GGA-PBE gives the MoCoSi (110) surface (F-43m, cubic) (7.8 Å film) a magnetic moment per atom of 0.0 μ_B/atom.